DFT results

formula & symmetry & functional & remark & mixing enthalpy with respect to C2/m MgPb3S4 and C2/m ZnPb3S4 [meV/atom] \\
\hline
MgZnPb6S8 & P-1 & SOGGA11-X & doubtful: it includes the strain energy of another functional's geometry & 1.169 \\